First-principles data

formula; case; method; remark; result
substrate-free ZrO2 film with a thickness of 8 cation layers, cut parallel to the (101) plane of the polar Pca21 crystal; polarized along c, with F⁻ adsorbates on the positive surface and fluorine substituted for oxygen on the negative, each at a coverage of 2 per 37 Å²; one-shot HSE06 on r2SCAN+rVV10 orbitals and geometries; "not checked against measurements; the k-mesh can miss a band edge"; "IE (positive polar face) 8.36 eV; ionization potential of the negatively polarized surface 6.59 eV; depth of the conduction band minimum below the vacuum level of the positive polar face 3.26 eV; electron affinity E_vac − EC on the side with negative bound polarization charge 1.49 eV; calculated VBM–CBM gap (counting any surface states) 5.10 eV"
substrate-free Hf0.5Zr0.5O2 film with a thickness of 12 cation layers, cut parallel to the (101) plane of the polar Pca21 crystal; spontaneous polarization along c, Hf/Zr/Hf/Zr plane sequence, 3 H2O/37 Å² adsorbed on each face, 1 H⁺/37 Å² shifted from the + face to the − face; r2SCAN+rVV10; "not checked against measurements; some molecules are loosely bound and turn easily; sensitive to the arrangement of H; the k-mesh can miss a band edge"; "IE (positive polar face) 5.55 eV; ionization potential of the negatively polarized surface 5.71 eV; depth of the conduction band minimum below the vacuum level of the positive polar face 1.33 eV; electron affinity E_vac − EC on the side with negative bound polarization charge 1.49 eV; calculated VBM–CBM gap (counting any surface states) 4.22 eV"
vacuum-separated HfO2 (001) slab containing 2 cation planes and constructed from the tetragonal structure (space group P42/nmc); indexed with a = 3.6 Å, b = 3.6 Å, c = 5.2 Å, slab cell relaxed in plane at fixed symmetry, per-area values normalized to the as-cut area, no adsorbates; HSE06 on r2SCAN+rVV10 geometries; "not checked against measurements; keeps its phase only while its symmetry is held; the k-mesh can miss a band edge"; "VBM depth below the mean vacuum level of the two faces 9.54 eV; electron affinity χ (two-surface average) 2.75 eV; calculated VBM–CBM gap (counting any surface states) 6.79 eV"